Computed values

AuN4Sr8 in R-3m, no. 166 by r²SCAN -> density of states within about 0.4 eV of the Fermi energy 0.232 states/eV per atom
NbSn2S6 in C2/m, In substituting for Sn, 1 in 12 by rVV10 (remark: doubtful: the cells may differ in a second way, such as a distortion that only some of them made, so their differences needn't come from the stated change) -> density of states within about 0.4 eV of the Fermi energy 0.262 states/eV per atom
Co7Ru5 in P3m1, no. 156 by r²SCAN -> density of states within about 0.4 eV of the Fermi energy 0.946 states/eV per atom, degree of spin polarisation around EF -26.59 %, maximum spin magnetic moment on a single atom 1.992 μB
AlMg6Zn in P-6m2, no. 187 by HSE12s -> density of states within about 0.4 eV of the Fermi energy 0.330 states/eV per atom
CoRhTi4 in P4/mmm, no. 123, neutral antisite Co on the Ti sublattice (next to 4 Co, 1 Rh and 9 Ti), supercell of 24 atoms by r²SCAN -> density of states within about 0.4 eV of the Fermi energy 0.770 states/eV per atom, degree of spin polarisation around EF 10.21 %, maximum spin magnetic moment on a single atom 1.922 μB
Br6CuMn in C2/m, no. 12 by rVV10 (remark: doubtful: the cells may differ in a second way, such as a distortion that only some of them made, so their differences needn't come from the stated change) -> density of states within about 0.4 eV of the Fermi energy 0.569 states/eV per atom, degree of spin polarisation around EF 32.74 %
AuCa in Cmcm, no. 63, neutral vacant Ca site, supercell of 24 atoms by r2SCAN+D3(BJ)-ATM+SOC -> density of states within about 0.4 eV of the Fermi energy 0.489 states/eV per atom
GeNiZr in Pnma, no. 62 by LDA -> density of states within about 0.4 eV of the Fermi energy 0.493 states/eV per atom
Ag3PdSc4 in P4/mmm, no. 123 by r2SCAN+D3(BJ) -> density of states within about 0.4 eV of the Fermi energy 0.790 states/eV per atom
CaGePt in P2_13, no. 198 by r²SCAN -> density of states within about 0.4 eV of the Fermi energy 0.275 states/eV per atom
Nb2NiPt in P4/mmm, no. 123, substitutional Pd impurity at the Ni site, 1 out of 8 by PBEsol -> density of states within about 0.4 eV of the Fermi energy 0.719 states/eV per atom
PdTa in P4/nmm, no. 129 by HSE12s -> density of states within about 0.4 eV of the Fermi energy 0.426 states/eV per atom
AlC3Mo2Nb2 in P6_3/mmc, no. 194, substitutional P impurity at the C site (next to 3 Mo and 3 Nb), x_P = 16.7% by rSCAN -> density of states within about 0.4 eV of the Fermi energy 0.518 states/eV per atom
Ti4CSb2P in P-3m1 by vdW-DF-cx -> density of states within about 0.4 eV of the Fermi energy 0.626 states/eV per atom
BaCaInZn in F-43m, no. 216 by r²SCAN -> density of states within about 0.4 eV of the Fermi energy 0.703 states/eV per atom
ordered HfTa0.5Nb1.5N3 in P3m1, no. 156, neutral vacant N site (site 3 of 6), supercell of 48 atoms by HSE06 -> density of states within about 0.4 eV of the Fermi energy 0.203 states/eV per atom
NiPPt5 in P4/mmm, no. 123 by HSE06 (remark: not the ground state; doubtful) -> density of states within about 0.4 eV of the Fermi energy 0.578 states/eV per atom
YPd2Sb in P63/mmc by r²SCAN -> density of states within about 0.4 eV of the Fermi energy 0.535 states/eV per atom
Mo2O10RuV in P4, no. 75, neutral vacant Mo site, supercell of 28 atoms by HSE06 -> density of states within about 0.4 eV of the Fermi energy 0.066 states/eV per atom, degree of spin polarisation around EF 30.14 %, total magnetization of the cell 2.004 μB, maximum spin magnetic moment on a single atom 0.456 μB
Al3Cu2Ni in P4/mmm, no. 123, substitutional Au impurity at the Cu site, 1 out of 8 by AM05 -> density of states within about 0.4 eV of the Fermi energy 0.237 states/eV per atom
Bi3Co2MnS6 in C2/m, no. 12 by HISS -> density of states within about 0.4 eV of the Fermi energy 0.184 states/eV per atom, degree of spin polarisation around EF 36.22 %, maximum spin magnetic moment on a single atom 4.147 μB
Ti3Pd5 in P4/mmm, As substituting for Ti (next to 10 Pd and 4 Ti), 1 in 12 by r²SCAN -> density of states within about 0.4 eV of the Fermi energy 0.757 states/eV per atom
AgCuS6 in P-1 by LDA -> density of states within about 0.4 eV of the Fermi energy 0.296 states/eV per atom
Sc4AuZnGa2 in R-3m by HSEsol -> density of states within about 0.4 eV of the Fermi energy 0.442 states/eV per atom
Ag2FeO4Zn in P2/m, no. 10, neutral antisite Fe on the Ag sublattice (site 2 of 2), supercell of 32 atoms by PBEsol -> density of states within about 0.4 eV of the Fermi energy 0.437 states/eV per atom, degree of spin polarisation around EF -84.24 %, total magnetization of the cell 10.99 μB, maximum spin magnetic moment on a single atom 2.805 μB
Cr5BSi3 in P63/mcm, Ti substituting for Cr (8-fold site), 1 in 20 by PBEsol -> density of states within about 0.4 eV of the Fermi energy 0.955 states/eV per atom, degree of spin polarisation around EF -1.72 %, maximum spin magnetic moment on a single atom 0.458 μB
Ag2FePd9 in P4/mmm, no. 123, neutral antisite Fe on the Ag sublattice, supercell of 24 atoms by PBEsol -> density of states within about 0.4 eV of the Fermi energy 0.968 states/eV per atom, degree of spin polarisation around EF -23.61 %, total magnetization of the cell 13.36 μB, maximum spin magnetic moment on a single atom 3.325 μB
CoInIrSc in F-43m, no. 216 by HISS -> density of states within about 0.4 eV of the Fermi energy 0.203 states/eV per atom
ordered Na0.25Li0.75PoSeS in C222, no. 21 by AM05 -> density of states within about 0.4 eV of the Fermi energy 0.225 states/eV per atom
Co2CuNi in P3m1, no. 156, neutral antisite Ni on the Cu sublattice, supercell of 36 atoms by PBEsol -> density of states within about 0.4 eV of the Fermi energy 0.915 states/eV per atom, degree of spin polarisation around EF -53.39 %, total magnetization of the cell 33.97 μB, maximum spin magnetic moment on a single atom 1.678 μB
CO5Ti4 in P-1, no. 2, neutral vacant Ti site (next to 2 C and 4 O), supercell of 30 atoms by HSE06 -> density of states within about 0.4 eV of the Fermi energy 0.172 states/eV per atom
NbN in P-62m, Ti substituting for Nb (3-fold site), 1 in 18 by r2SCAN+SOC -> density of states within about 0.4 eV of the Fermi energy 0.101 states/eV per atom